DFT results

the gas-phase reaction Ti(NH2)(OMe)3 → Ti(NH2)(OMe)2 + OMe by ωB97M-V//PBE0-D3(BJ) (remark: not checked against measurements; unsure, as CCSD(T) disagrees) -> bond dissociation enthalpy at 298 K 374.1 kJ mol⁻¹, Δ$_{r}$G (298 K, 1 bar) 324 kJ mol⁻¹, Δ$_{r}$G (500 K, 1 bar) 288 kJ mol⁻¹, Δ$_{r}$G (700 K, 1 bar) 252 kJ mol⁻¹